Calculated properties

We ran rev-vdW-DF2 on SiHBr3* on Si-terminated ZrSi2(021) (c < a < b) (remark: this method missed its lab check on binding energies) and found that its adsorption free energy in the harmonic approximation at 200 °C and 10 Pa is 0.77 eV, its adsorption free energy in the harmonic approximation at 300 °C and 10 Pa is 1.03 eV and its adsorption free energy in the harmonic approximation at 400 °C and 10 Pa is 1.28 eV.

We ran optB88-vdW//rev-vdW-DF2 on TiCl3 adsorbed on the Si/Ti termination of Ti5Si3(0001) (remark: the same calculation in rev-vdW-DF2 missed its lab check on binding energies; the program warned about an electronic state) and found that its adsorption free energy in the harmonic approximation at 200 °C and 10 Pa is -2.85 eV, its adsorption free energy in the harmonic approximation at 300 °C and 10 Pa is -2.57 eV and its adsorption free energy in the harmonic approximation at 400 °C and 10 Pa is -2.29 eV.

We ran rev-vdW-DF2 on CH3CHCHN(CH3)CH3/NiSi(010) (Ni/Si-terminated, axis convention b < a < c) (remark: this method missed its lab check on binding energies) and found that its adsorption free energy in the harmonic approximation at 200 °C and 10 Pa is -0.41 eV, its adsorption free energy in the harmonic approximation at 300 °C and 10 Pa is -0.10 eV and its adsorption free energy in the harmonic approximation at 400 °C and 10 Pa is 0.22 eV.

When CH3Cl adsorbed on Hf/N-terminated HfN(100) is calculated with rev-vdW-DF2 (remark: this method missed its lab check on binding energies), the adsorption free energy in the harmonic approximation at 200 °C and 10 Pa is 0.50 eV, the adsorption free energy in the harmonic approximation at 300 °C and 10 Pa is 0.71 eV and the adsorption free energy in the harmonic approximation at 400 °C and 10 Pa is 0.91 eV.

When Al(hfac)I2 adsorbed on Al/Cu-terminated η2-CuAl(001) (axes b < c < a) (hfac: hexafluoroacetylacetonate) is calculated with optB88-vdW//rev-vdW-DF2 (remark: the same calculation in rev-vdW-DF2 missed its lab check on binding energies), the adsorption free energy in the harmonic approximation at 200 °C and 10 Pa is -1.72 eV, the adsorption free energy in the harmonic approximation at 300 °C and 10 Pa is -1.41 eV and the adsorption free energy in the harmonic approximation at 400 °C and 10 Pa is -1.10 eV.

When AlH3(N(CH3)3) surface species on Al/Ru-terminated RuAl(110) is calculated with rev-vdW-DF2 (remark: this method missed its lab check on binding energies), the adsorption free energy in the harmonic approximation at 200 °C and 10 Pa is -2.42 eV, the adsorption free energy in the harmonic approximation at 300 °C and 10 Pa is -2.16 eV and the adsorption free energy in the harmonic approximation at 400 °C and 10 Pa is -1.90 eV.

When C2H4 adsorbed on Al-terminated NiAl(100) is calculated with RPBE//rev-vdW-DF2 (remark: the same calculation in rev-vdW-DF2 missed its lab check on binding energies), the adsorption free energy in the harmonic approximation at 200 °C and 10 Pa is -0.06 eV, the adsorption free energy in the harmonic approximation at 300 °C and 10 Pa is 0.19 eV and the adsorption free energy in the harmonic approximation at 400 °C and 10 Pa is 0.43 eV.

We ran rev-vdW-DF2 on CH3NH2(ads) on Pt(111) (remark: this method missed its lab check on binding energies) and found that its adsorption free energy in the harmonic approximation at 200 °C and 10 Pa is -0.16 eV, its adsorption free energy in the harmonic approximation at 300 °C and 10 Pa is 0.09 eV and its adsorption free energy in the harmonic approximation at 400 °C and 10 Pa is 0.33 eV.

We ran rev-vdW-DF2 on CH3Br* on Si-terminated Mo5Si3(110) (remark: this method missed its lab check on binding energies) and found that its adsorption free energy in the harmonic approximation at 200 °C and 10 Pa is 0.52 eV, its adsorption free energy in the harmonic approximation at 300 °C and 10 Pa is 0.74 eV and its adsorption free energy in the harmonic approximation at 400 °C and 10 Pa is 0.96 eV.

We ran rev-vdW-DF2 on adsorbed Al(CH3CH(CH2)CH3)2[MeC(NMe)2] on the aluminum/iridium-terminated (110) surface of IrAl (Me-amd: N,N'-dimethylacetamidinate) (remark: this method missed its lab check on binding energies) and found that its adsorption free energy in the harmonic approximation at 300 °C and 10 Pa is -0.27 eV and its adsorption free energy in the harmonic approximation at 400 °C and 10 Pa is 0.08 eV.

We ran rev-vdW-DF2 on CH3OH on (110)-oriented tetragonal MoSi2 with a mixed Mo/Si terminating layer (remark: this method missed its lab check on binding energies) and found that its adsorption free energy in the harmonic approximation at 200 °C and 10 Pa is 0.32 eV, its adsorption free energy in the harmonic approximation at 300 °C and 10 Pa is 0.55 eV and its adsorption free energy in the harmonic approximation at 400 °C and 10 Pa is 0.78 eV.

We ran rev-vdW-DF2 on H2O on Al-terminated ZrAl3(110) with the ZrAl₃-type (D0₂₃) structure (remark: this method missed its lab check on binding energies) and found that its adsorption free energy in the harmonic approximation at 200 °C and 10 Pa is 0.49 eV, its adsorption free energy in the harmonic approximation at 300 °C and 10 Pa is 0.70 eV and its adsorption free energy in the harmonic approximation at 400 °C and 10 Pa is 0.91 eV.